1. BaNiIn3 (I4mm): r2SCAN meta-GGA field gradient Vzz (Ba) 4.90 ×10²¹ V/m², field gradient's asymmetry (Ba) 0.00, quadrupole coupling size (Ba) 28.0 MHz, highest NQR line (Ba) 14.0 MHz
2. C13H8BrN3O (P-1): HSE06 hybrid DFT calculated least direct gap 3.38 eV, calculated band gap with spin-orbit coupling 3.38 eV
3. CNiRu₂Y (P4/mmm): r2SCAN meta-GGA absorption of a small sphere in water (400 to 700 nm) 11 μm²/μm³, absorption of a small sphere in water (700 to 1350 nm) 4.2 μm²/μm³
4. BiCaMg₂P (P3m1): r2SCAN shifted to the HSE06 gap + spin-orbit coupling refractive index at 589 nm (across c) 3.69, refractive index at 589 nm (along c) 3.84
5. F₆Li₂U (P-31m): HSE06 hybrid DFT calculated band gap 3.7 eV
6. PRhTe (Pca2₁): r2SCAN meta-GGA distance to the next valence band 0.20 eV
7. NRe₂ (P6₃/mmc): r2SCAN meta-GGA plasma frequency 5.42 eV, rms Fermi velocity 6.33 ×10⁵ m/s, resistivity times mean free path 11.0 ×10⁻¹⁶ Ω m², lowest plasma frequency 4.84 eV, highest plasma frequency 5.69 eV, resistivity times mean free path along best axis 10.1 ×10⁻¹⁶ Ω m²
8. GeInSr₂Te₅ (Cmc2₁): r2SCAN+rVV10 nearest neighbours (Ge–Te) 2.68 Å, nearest neighbours (In–Te) 2.75 Å, nearest neighbours (Sr–Te) 3.33 Å
9. Ag₂AlMg (P4/mmm): r2SCAN meta-GGA absorption of a small sphere in water (400 to 700 nm) 9.4 μm²/μm³, absorption of a small sphere in water (700 to 1350 nm) 5.0 μm²/μm³
10. As₄CuGe₂Si (Fmm2): r2SCAN meta-GGA mean Bader basin volume (Cu) 15.9 Å³, mean Bader basin volume (Ge) 20.1 Å³, mean Bader basin volume (Si) 14.9 Å³, mean Bader basin volume (As) 26.3 Å³
11. RuV₂Zr₂ (I4/mmm): r2SCAN meta-GGA log moment slope with log volume 2.60, hydrostatic bulk modulus 133 GPa
12. CsMo₂O₈Y (P2/c): r2SCAN shifted to the HSE06 gap refractive index at long wavelengths 1.96, electronic permittivity 3.84, refractive index at 589 nm 2.00, birefringence at long wavelengths 0.027, birefringence at 589 nm 0.027, Abbe number 30